Computed values

Cs2SnS3 in C2/c; DFT (r2SCAN); theoretical min. direct gap 2.39 eV
LSAO in P4₂/nmc; hybrid DFT (HSE06); theoretical min. direct gap 4.72 eV
Cu₂CaSiS₄ in I4̄2m; hybrid DFT (HSE06); theoretical min. direct gap 3.30 eV; theoretical density 3.36 g/cm3; formation energy ΔEcp relative to the most competing phases 9 meV/atom
SnCd₃AsPSe₂ in Pmm2; HSEsol; theoretical min. direct gap 0.57 eV; theoretical E_gap with SO coupling 0.53 eV; theoretical density 5.54 g/cm3; formation energy ΔEcp relative to the most competing phases 19 meV/atom
Sc2Ge3Br6Cl6 in P-31m; hybrid DFT (HSE06); theoretical min. direct gap 2.98 eV; theoretical E_gap with SO coupling 2.91 eV
MnSbO₄ in Cmmm; r2SCAN+U; theoretical min. direct gap 1.99 eV
Sr3Pu2O7 in Cmc21; hybrid DFT (HSE06); theoretical min. direct gap 2.83 eV; theoretical E_gap with SO coupling 2.70 eV
lithium tetrasilicate in Pbcn; hybrid DFT (HSE06); theoretical min. direct gap 7.39 eV
MgAlSi10BO24 in P1; hybrid DFT (HSE06); theoretical min. direct gap 6.39 eV
CuTmBaS₃ in Cmcm; hybrid DFT (HSE06) (remark: 4f levels left out); theoretical min. direct gap 2.33 eV; theoretical E_gap with SO coupling 2.07 eV
zirconium(IV) chloride in P2₁2₁2; hybrid DFT (HSE06); theoretical min. direct gap 4.49 eV
IrAsSe in Pca21; r2SCAN+rVV10; theoretical min. direct gap 1.49 eV